Computed values

[rev-vdW-DF2] Ta substituting for one Si atom at a depth of 0.4 Å in Sc-terminated ScSi(010), setting with b > a > c: Ta z-coordinate relative to the top atoms of the clean slab (positive towards vacuum) = 0.03 Å, off-center displacement of Ta = 0.42 Å, nearest-neighbor Ta–Si distance = 2.64 Å, nearest-neighbor Ta–Sc distance = 2.75 Å, AIM atomic charge q_Ta = -0.78 e, max. host atom displacement = 0.15 Å